According to HSE06, Hf on Ga's site in zinc-blende GaP [F-43m] (charge 0, spin 1/2, about D2 symmetry, nucleus: P with 4 Ga at 2.35 to 2.36 Å, 5.99 Å from the atom with the most spin, mean of 4 alike) (remark: the isotropic part lacks core polarization) has an A_iso(³¹P) of 15.0 MHz and a ³¹P anisotropic hyperfine coupling constant b (A∥ = a + 2b) of 1.52 MHz.
At the HSE06 level, Mg on In's site next to P on In's site in zinc-blende InP [F-43m] (charge 0, spin 1/2, about C1 symmetry, nucleus: P with 3 P at 2.23 to 2.27 Å, part of the defect, 2.64 Å from the atom with the most spin) (remark: the isotropic part lacks core polarization) shows an A_iso(³¹P) of 2140 MHz and a ³¹P anisotropic hyperfine coupling constant b (A∥ = a + 2b) of 37.7 MHz.
According to r2SCAN on HSE06 geometries, P on Si's site next to a vacancy of Zr in ZrSiO4 [I41/amd] (charge 0, spin 1/2, about C1 symmetry, nucleus: P with 4 O at 1.50 to 1.57 Å, part of the defect, 3.28 Å from the atom with the most spin) (remark: this charge is never the stable one; the isotropic part lacks core polarization) has an A_iso(³¹P) of -1.88 MHz and a ³¹P anisotropic hyperfine coupling constant b (A∥ = a + 2b) of 0.67 MHz.